When substitutional Pd on the Si site 4.5 Å below the Mo/Si-terminated (110) surface of tetragonal MoSi2 is calculated with rev-vdW-DF2 (remark: this method missed its lab check on pure metals), the substitutional energy of Pd at the Si site (μ_Pd and μ_Si from the pure solids) is 2.25 eV.
When a single In-for-Si substitution 1.6 Å under the mixed Ni–Si termination of NiSi(010) (axis convention b < a < c) is calculated with RPBE on rescaled rev-vdW-DF2 geometries (remark: the same calculation in rev-vdW-DF2 missed its lab check on pure metals; metastable, as a structure with a displaced host atom lies lower), the formation energy of substitutional In at the Si site relative to InH3(g) − 3/2 H2(g) and Si(s) is -0.21 eV and the E_seg (vs. equivalent site 5.0 Å deep, negative when this site is preferred) is 0.03 eV.
When TiSi(210) slab, Si/Ti-terminated, with Si substituted for one Ti atom 0.4 Å below the surface (setting with a > c > b) is calculated with RPBE on rescaled rev-vdW-DF2 geometries (remark: the same calculation in rev-vdW-DF2 missed its lab check on pure metals), the substitutional energy of Si at the Ti site (μ_Si and μ_Ti from the pure solids) is 2.07 eV and the E_seg (vs. equivalent site 5.1 Å deep, negative when this site is preferred) is -1.74 eV.
We ran rev-vdW-DF2 on Sb in place of one Mo atom in the top plane of the Mo(100) surface (remark: this method missed its lab check on pure metals) and found that its formation energy of substitutional Sb at the Mo site relative to SbH3(g) − 3/2 H2(g) and Mo(s) is -3.55 eV and its E_seg (vs. equivalent site 4.6 Å deep, negative when this site is preferred) is -3.27 eV.
We ran r²SCAN on substitutional lanthanum on an tungsten site in a-Ta40W35Si25 (unweighted average over sites) (remark: not checked against measurements; a learned potential made the glass; only 2 sites gave a value) and found that its ΔE_sub, reference: bulk La, bulk W is 2.87 eV.
We ran PBEsol on r2SCAN geometries on substitutional palladium on an copper site in a-Cu50Zr50 (unweighted average over sites) (remark: not checked against measurements; a learned potential made the glass) and found that its ΔE_sub, reference: bulk Pd, bulk Cu is -0.91 eV.
We ran RPBE on rescaled rev-vdW-DF2 geometries on substitutional Sc on the Si site 4.6 Å below the Si/Ti-terminated C54-TiSi2(131) surface (lattice constants ordered a < b < c) (remark: the same calculation in rev-vdW-DF2 missed its lab check on pure metals) and found that its substitutional energy of Sc at the Si site (μ_Sc and μ_Si from the pure solids) is 1.09 eV.
When a single H_Rh defect on a site 0.7 Å under the stepped (211) surface of Rh (including vacancy formation, with H sitting at the side of the vacancy) is calculated with rev-vdW-DF2 (remark: this method missed its lab check on pure metals), the substitution energy of H for Rh, H from gaseous ½ H2, Rh returned to solid Rh is 0.73 eV and the E_seg (vs. equivalent site 4.5 Å deep, negative when this site is preferred) is -1.11 eV.
When substitutional niobium on an tantalum site in a-Cu50Ta50 (unweighted average over sites) is calculated with PBEsol on r2SCAN geometries (remark: not checked against measurements; a learned potential made the glass; only 2 sites gave a value), the ΔE_sub, reference: bulk Nb, bulk Ta is -0.02 eV.
When Rh in place of one Co atom 1.9 Å below the Co/Si-terminated CoSi2(110) surface is calculated with r2SCAN+rVV10 on rescaled rev-vdW-DF2 geometries (remark: the same calculation in rev-vdW-DF2 missed its lab check on pure metals), the formation energy of substitutional Rh on the Co site, referenced to solid Rh and ferromagnetic solid Co is -0.06 eV and the E_seg (vs. equivalent site 3.8 Å deep, negative when this site is preferred) is 0.11 eV.
When hydrogen incorporated at one Si lattice site 1.5 Å beneath the IrSi(011) surface (Si-terminated) (b < a < c setting, H off-centre in the vacancy, vacancy formation included) is calculated with RPBE on rescaled rev-vdW-DF2 geometries (remark: the same calculation in rev-vdW-DF2 missed its lab check on pure metals), the substitution energy of H for Si, H from gaseous ½ H2, Si returned to solid Si is 2.58 eV.
When Nb-doped Pt(111) (one substitutional dopant, site 4.6 Å below the surface) is calculated with RPBE on rescaled rev-vdW-DF2 geometries (remark: the same calculation in rev-vdW-DF2 missed its lab check on pure metals), the substitutional energy of Nb at the Pt site (μ_Nb and μ_Pt from the pure solids) is -3.33 eV.
When substitutional yttrium on an tungsten site in a-Ru46W28N26 (unweighted average over sites) is calculated with r²SCAN (remark: not checked against measurements; a learned potential made the glass; only 2 sites gave a value), the ΔE_sub, reference: bulk Y, bulk W is -1.45 eV.
We ran r2SCAN+rVV10 on rescaled rev-vdW-DF2 geometries on Rh in place of one Mo atom 0.6 Å below the Si-terminated Mo3Si(110) surface (remark: the same calculation in rev-vdW-DF2 missed its lab check on pure metals) and found that its substitutional energy of Rh at the Mo site (μ_Rh and μ_Mo from the pure solids) is -0.22 eV and its E_seg (vs. equivalent site 4.1 Å deep, negative when this site is preferred) is -0.85 eV.
When Ni-terminated δ-Ni2Si(100) with Ir substituted for one Si atom 0.6 Å below the surface (axis convention b < a < c) is calculated with r2SCAN+rVV10 on rescaled rev-vdW-DF2 geometries (remark: the same calculation in rev-vdW-DF2 missed its lab check on pure metals; the clean slab may be magnetic), the substitutional energy of Ir at the Si site (μ_Ir and μ_Si from the pure solids) is 2.56 eV.
We ran BEEF-vdW on rescaled rev-vdW-DF2 geometries on Zn in place of one Ti atom 1.1 Å below the Si/Ti-terminated Ti5Si3(0001) surface (Zn relaxes off the site) (remark: the same calculation in rev-vdW-DF2 missed its lab check on pure metals) and found that its substitutional energy of Zn at the Ti site (μ_Zn and μ_Ti from the pure solids) is 1.74 eV and its E_seg (vs. equivalent site 3.8 Å deep, negative when this site is preferred) is 0.12 eV.